First-principles data

Compound; Space group; Functional; Remark; Cell volume per atom [A^3/atom]
Sc3GaAl2N6; P-3m1; DFT (PBEsol); -; 9.9
CsTaAs2; I-42d; PET-MAD-S 1.6 (machine-learned potential); doubtful: it relaxed to a cell whose proportions differ from the given one's by over 8%; 36.4
Sn4SSe2Te; P2/m; DFT (PBEsol); -; 26.9
PbAl2S4; I422; PET-OMat-S (machine-learned potential); -; 23.7